With PBEsol, we obtain for AgTa2Sb3 (space group P-4m2) a density of states within about 0.4 eV of the Fermi level of 0.484 states/eV per atom.
Calculations on an ultrathin sheet of FeS (iron(II) sulfide) (space group P4/nmm) (thickness of 2 layers) with PBE+D3(BJ) (remark: doubtful) yield a density of states within about 0.2 eV of the Fermi level of 0.507 states/eV per atom.
Calculations on Ga2AsN (space group Cm) with r2SCAN yield a volume of 16.2 Å³ per atom.
With PBE, we obtain for the (0001) surface of ReFe3 (space group P63/mmc) (10.0 Å film) (remark: doubtful) a work function of 5.11 eV.
Calculations on SrCa2F6 (space group I4/mmm) with PBEsol yield an elastic constant C33 of 155.1 GPa and an elastic constant C44 of 30.56 GPa.
Experimentally, MgO (Fm-3m) has a mean surface energy of 1 J/m² (298 K, in vacuum or inert gas). With r2SCAN, we obtain for the (11-20) surface of wurtzite MgO (space group P63mc) (9.9 Å film) a surface energy of 1.55 J/m².
With PBEsol, we obtain for neutral antisite Te on the Se sublattice (site 2 of 3) in a sheet of InSb3Se3Te3 (20 atoms/cell) an electron affinity of 4.74 eV.
With HSE06@PBE, we obtain for an ultrathin sheet of Sn2SiGeSe8 an ionization energy of 6.19 eV.